First-principles data

Task: estimate the r²SCAN+rVV10 result for Sc₂SnS₄ (C2/m, No. 12).
Answer: ρ_calc 3.48 g/cm³ and atomization energy per atom 5.15 eV per atom

Task: estimate the r2SCAN meta-GGA result for SrAgAl (Pnma, No. 62).
Answer: ρ_calc 4.99 g/cm³, E_hull (compound itself excluded from the hull) 25 meV/atom, atomization energy per atom 3.02 eV per atom and electronic DOS g(E_F) 0.35 per eV per atom

Q: What does r²SCAN+U+rVV10 give for BiCuNi₂O₆ (R3, No. 146)?
A: The ρ_calc is 7.59 g/cm³ and the E_hull (compound itself excluded from the hull) is 27 meV/atom.

Q: What does r²SCAN+U give for Zn₃Mn₅O₈ (P6₃mc, No. 186)?
A: The ρ_calc is 4.87 g/cm³ and the E_hull (compound itself excluded from the hull) is 13 meV/atom.

Q: What does r²SCAN+rVV10 give for TiMn₃RuP₄ (C2/m, No. 12)?
A: The ρ_calc is 5.71 g/cm³, the E_hull (compound itself excluded from the hull) is 56 meV/atom, the atomization energy per atom is 4.76 eV per atom and the electronic DOS g(E_F) is 0.39 per eV per atom.

Task: estimate the r2SCAN meta-GGA result for Co7NiSi16 (Fm-3m).
Answer: ρ_calc 5.08 g/cm³, E_hull (compound itself excluded from the hull) -1 meV/atom, atomization energy per atom 5.10 eV per atom and electronic DOS g(E_F) 0.31 per eV per atom

Q: What does r2SCAN meta-GGA give for LaScHfO₅ (Pna2₁, No. 33)?
A: The ρ_calc is 7.44 g/cm³, the E_hull (compound itself excluded from the hull) is 258 meV/atom and the atomization energy per atom is 7.16 eV per atom.

Q: What does r²SCAN+rVV10 give for BAsF6 (P-1)?
A: The ρ_calc is 3.20 g/cm³, the E_hull (compound itself excluded from the hull) is 17 meV/atom and the atomization energy per atom is 4.47 eV per atom.

Q: What does r²SCAN+rVV10 give for Hf₂TeO₆ (P2₁/c, No. 14)?
A: The ρ_calc is 8.64 g/cm³, the E_hull (compound itself excluded from the hull) is 36 meV/atom and the atomization energy per atom is 6.59 eV per atom.

Q: What does r2SCAN meta-GGA give for NiCoSe4 (P2/m)?
A: The ρ_calc is 6.52 g/cm³, the E_hull (compound itself excluded from the hull) is 8 meV/atom, the atomization energy per atom is 3.57 eV per atom and the electronic DOS g(E_F) is 0.36 per eV per atom.

Q: What does r2SCAN meta-GGA give for Li2CoSn5 (C2)?
A: The ρ_calc is 5.85 g/cm³, the atomization energy per atom is 3.05 eV per atom and the electronic DOS g(E_F) is 0.27 per eV per atom.

Task: estimate the r2SCAN meta-GGA result for LiMnOs₃ (P3̄m1, No. 164).
Answer: ρ_calc 14.42 g/cm³, E_hull (compound itself excluded from the hull) 58 meV/atom, atomization energy per atom 5.82 eV per atom and electronic DOS g(E_F) 0.53 per eV per atom

Q: What does r2SCAN meta-GGA give for NbInSn (P6222)?
A: The ρ_calc is 7.80 g/cm³, the E_hull (compound itself excluded from the hull) is 74 meV/atom, the atomization energy per atom is 4.09 eV per atom and the electronic DOS g(E_F) is 0.43 per eV per atom.

Task: estimate the r2SCAN meta-GGA result for SrTa₂S₆ (P3̄1m, No. 162) (nonmagnetic calculation).
Answer: ρ_calc 4.76 g/cm³ and atomization energy per atom 5.32 eV per atom

Task: estimate the r2SCAN meta-GGA result for Ca2WAl (P-1).
Answer: ρ_calc 4.00 g/cm³, E_hull (compound itself excluded from the hull) 99 meV/atom, atomization energy per atom 3.99 eV per atom and electronic DOS g(E_F) 0.68 per eV per atom

Task: estimate the r2SCAN meta-GGA result for ordered Sn₀.₅Ge₀.₅ (Pmma, No. 51).
Answer: ρ_calc 5.50 g/cm³, E_hull (compound itself excluded from the hull) 72 meV/atom, atomization energy per atom 3.50 eV per atom and electronic DOS g(E_F) 0.05 per eV per atom